First-principles data

formula & space group & experiment & functional & remark & formation energy [eV/atom] \\
\hline
coesite (silica) & C2/c, No. 15 & formation enthalpy -907.6 kJ/mol, or -3.136 eV/atom (coesite, 298 K) & r2SCAN & - & -3.0 \\
Bi4O4TeS & Cmmm & - & mBEEF & doubtful: it includes the strain energy of another functional's geometry & -0.9 \\
In$_{4}$Ni$_{2}$LuY & Amm2, No. 38 & - & BLYP & - & -0.3 \\
BePb3S4 & P-43m & - & HSE06 & doubtful: it includes the strain energy of another functional's geometry & -0.4 \\